* anatase titanium dioxide, Ti-site Co (CoTi), charge +2, spin 3/2, about C1 symmetry, nucleus: O with 1 Co at 1.76 Å and 2 Ti at 2.02 to 2.08 Å, 1.76 Å from the atom with the most spin: HSE06 (remark: a lower, rearranged state exists) N<sub>p</sub>↑ − N<sub>p</sub>↓ in the atom's PAW sphere 0.181 electrons
* sapphire (alumina), complex formed by Al-site Mg and Al-site Si (MgAl–SiAl), charge +1, spin 1/2, about C1 symmetry, nucleus: O with 4 Al at 1.88 to 2.04 Å, 2.47 Å from the atom with the most spin: HSE06 N<sub>p</sub>↑ − N<sub>p</sub>↓ in the atom's PAW sphere 0.149 electrons
* zircon-type ZrSiO<sub>4</sub>, complex formed by O-site N and an O vacancy (NO–VO), charge 0, spin 1/2, about Cs symmetry, nucleus: O with 1 Si at 1.63 Å and 2 Zr at 2.16 to 2.24 Å, 3.54 Å from the atom with the most spin, mean of 2 alike: HSE06 (remark: this charge is never the stable one) N<sub>p</sub>↑ − N<sub>p</sub>↓ in the atom's PAW sphere 0.010 electrons
* m-zirconia, complex formed by Zr-site Ca and O-site Cl (CaZr–ClO), charge 0, spin 1/2, on the O site with 3 Zr at a mean 2.09 Å, about C1 symmetry, nucleus: O with 2 Zr at 2.13 to 2.22 Å, 1 Ca at 2.31 Å, 1 Cl at 2.43 Å and 1 O at 2.44 Å, with the most spin: HSE06 (remark: this charge is never the stable one) N<sub>p</sub>↑ − N<sub>p</sub>↓ in the atom's PAW sphere 0.627 electrons
* rutile germanium dioxide, Ge-site Os (OsGe), charge 0, spin 1, about D2h symmetry, nucleus: O with 2 Ge at 1.86 to 1.89 Å and 1 Os at 1.97 Å, 1.97 Å from the atom with the most spin, mean of 4 alike: HSE06 N<sub>p</sub>↑ − N<sub>p</sub>↓ in the atom's PAW sphere 0.055 electrons
* alpha-quartz silica, complex formed by Si-site Hf and Cu in an interstitial position (Hf<sub>Si</sub>–Cu<sub>i</sub>), charge +2, spin 1/2, about C1 symmetry, nucleus: O with 1 Si at 1.65 Å, 1 Hf at 2.00 Å and 1 Cu at 2.08 Å, 2.08 Å from the atom with the most spin: HSE06 N<sub>p</sub>↑ − N<sub>p</sub>↓ in the atom's PAW sphere 0.048 electrons
* m-hafnium oxide, complex formed by Hf-site In and Hf-site Lu (InHf–LuHf), charge -1, spin 1/2, about C1 symmetry, nucleus: O with 3 Hf at 2.05 to 2.15 Å, 2.65 Å from the atom with the most spin: HSE06 (remark: this charge is never the stable one) N<sub>p</sub>↑ − N<sub>p</sub>↓ in the atom's PAW sphere 0.069 electrons
* tetragonal strontium titanate, complex formed by Ti-site Mg and an O vacancy (MgTi–VO), charge +1, spin 1/2, on the O site with 4 Sr and 2 Ti at a mean 2.49 Å, about C1 symmetry, nucleus: Ti with 5 O at 1.76 to 1.95 Å, 1.94 Å from the atom with the most spin: HSE06 (remark: this charge is never the stable one; some of the distortion may be the host's own) N<sub>p</sub>↑ − N<sub>p</sub>↓ in the atom's PAW sphere -0.004 electrons, d-orbital spin population in the atom's PAW sphere -0.038 electrons
* wurtzite aluminum nitride, Al-site Ru (RuAl), charge -2, spin 3/2, about C3v symmetry, nucleus: N with 3 Al at 1.81 to 1.82 Å and 1 Ru at 2.21 Å, 2.21 Å from the atom with the most spin, mean of 3 alike: HSE06 N<sub>p</sub>↑ − N<sub>p</sub>↓ in the atom's PAW sphere 0.038 electrons
* bixbyite In2O3 (Ia-3), Hf on In's site next to interstitial O, charge 0, spin 1/2, on the In site with 6 O at a mean 2.19 Å, about C1 symmetry, nucleus: O with 1 Hf at 2.07 Å, 1 O at 2.09 Å and 2 In at 2.09 to 2.19 Å, 2.09 Å from the atom with the most spin: HSE06 (remark: this charge is never the stable one) N<sub>p</sub>↑ − N<sub>p</sub>↓ in the atom's PAW sphere 0.339 electrons
* hexagonal lanthanum oxide, complex formed by La-site Ge and La-site Ge (GeLa–GeLa), charge -1, spin 1/2, about C1 symmetry, nucleus: O with 1 Ge at 1.82 Å and 3 La at 2.51 to 2.74 Å, 1.82 Å from the atom with the most spin: HSE06 (remark: this charge is never the stable one) N<sub>p</sub>↑ − N<sub>p</sub>↓ in the atom's PAW sphere 0.088 electrons
* InGaZnO<sub>4</sub> (IGZO) (#10), complex formed by Zn-site Li and a Zn-on-Ga antisite (LiZn–ZnGa), Ga and Zn ordered in rows, charge -1, spin 1/2, about C1 symmetry, nucleus: O with 1 Li at 1.95 Å and 3 In at 2.12 to 2.14 Å, 2.81 Å from the atom with the most spin: HSE06 N<sub>p</sub>↑ − N<sub>p</sub>↓ in the atom's PAW sphere 0.026 electrons
* monoclinic gallium oxide, complex formed by Ga-site Ge and interstitial O (Ge<sub>Ga</sub>–O<sub>i</sub>), charge 0, spin 1/2, on the Ga site with 4 O at a mean 1.84 Å, about C1 symmetry, nucleus: O with 1 Ge at 1.88 Å, 1 Ga at 1.99 Å and 1 O at 2.00 Å, part of the defect and with the most spin: HSE06 (remark: this charge is never the stable one) N<sub>p</sub>↑ − N<sub>p</sub>↓ in the atom's PAW sphere 0.523 electrons
* wurtzite GaN (P63mc), Ag on Ga's site, charge -1, spin 1/2, about C3v symmetry, nucleus: N with 3 Ga at 1.92 to 1.93 Å and 1 Ag at 2.14 Å, with the most spin: HSE06 N<sub>p</sub>↑ − N<sub>p</sub>↓ in the atom's PAW sphere 0.275 electrons
* zircon-type hafnium silicate, complex formed by a Si-on-Hf antisite and a Si-on-Hf antisite (SiHf–SiHf), charge -1, spin 1/2, about C1 symmetry, nucleus: O with 2 Si at 1.60 to 1.63 Å, 2.75 Å from the atom with the most spin: HSE06 (remark: this charge is never the stable one) N<sub>p</sub>↑ − N<sub>p</sub>↓ in the atom's PAW sphere 0.029 electrons
* HfZrO<sub>4</sub> (HZO) (#7), complex formed by Hf-site La and H in an interstitial position (La<sub>Hf</sub>–H<sub>i</sub>), polar orthorhombic phase, Hf and Zr in alternate (001) planes, charge +1, spin 1/2, about C1 symmetry, nucleus: O with 1 O at 2.07 Å, 1 Hf at 2.09 Å, 1 Zr at 2.11 Å and 1 La at 2.31 Å, with the most spin: HSE06 (remark: a lower, rearranged state exists) N<sub>p</sub>↑ − N<sub>p</sub>↓ in the atom's PAW sphere 0.451 electrons
* BN (F-43m), B on N's site, charge 0, spin 1, about Cs symmetry, nucleus: N with 4 B at 1.55 to 1.58 Å, 2.6 Å from the atom with the most spin, mean of 2 alike: HSE06 (remark: the ground state is unsure) N<sub>p</sub>↑ − N<sub>p</sub>↓ in the atom's PAW sphere 0.033 electrons
* diamond-cubic germanium (#227), complex formed by a substitutional Ga dopant and a substitutional N dopant (GaGe–NGe), at the measured lattice, charge -1, spin 1/2, about C3v symmetry, nucleus: N with 3 Ge at 2.08 Å and 1 Ga at 2.14 Å, part of the defect, 2.08 Å from the atom with the most spin: HSE06 (remark: the cell is far too small for this state; sensitive to the k-mesh) N<sub>p</sub>↑ − N<sub>p</sub>↓ in the atom's PAW sphere 0.001 electrons
* cubic yttrium oxide, complex formed by O-site N and an O vacancy (NO–VO), charge 0, spin 1/2, about C1 symmetry, nucleus: O with 4 Y at 2.22 to 2.35 Å, 2.22 Å from the atom with the most spin: HSE06 N<sub>p</sub>↑ − N<sub>p</sub>↓ in the atom's PAW sphere 0.014 electrons
* cubic indium phosphide (#216), complex formed by P-site N and P-site O (NP–OP), charge 0, spin 1/2, about Cs symmetry, nucleus: O with 3 In at 2.19 to 2.20 Å, part of the defect, 3.15 Å from the atom with the most spin: HSE06 N<sub>p</sub>↑ − N<sub>p</sub>↓ in the atom's PAW sphere 0.022 electrons
* cubic diamond (carbon), complex formed by a substitutional Be dopant and a substitutional Mg dopant (BeC–MgC), charge 0, spin 1, about C3v symmetry, nucleus: Be with 6 C at 1.63 to 1.89 Å and 1 Mg at 1.90 Å, part of the defect, 3.47 Å from the atom with the most spin: HSE06 N<sub>p</sub>↑ − N<sub>p</sub>↓ in the atom's PAW sphere 0.005 electrons
* sinoite (disilicon dinitride oxide), complex formed by Si-site Al and Si-site Al (AlSi–AlSi), charge -1, spin 1/2, about C1 symmetry, nucleus: N with 2 Si at 1.68 to 1.70 Å and 1 Al at 1.82 Å, 2.85 Å from the atom with the most spin: HSE06 N<sub>p</sub>↑ − N<sub>p</sub>↓ in the atom's PAW sphere 0.026 electrons